At the r²SCAN+rVV10 level, PbOsBr6 (C2/c) shows an effective hole mass along a direction tilted 6° from the c axis of 3.0 m₀, a hole effective mass along b of 8.0 m₀ and a hole eff. mass (6° from bc-plane normal) of 14 m₀.